Simulation summary

At the DFT-r2SCAN level, Sr replacing Al in zinc-blende AlP (F-43m) shows a Bader charge on Sr for defect charge state q = +1 of 1.42 e and a Bader charge on Sr for defect charge state q = -1 of 1.37 e.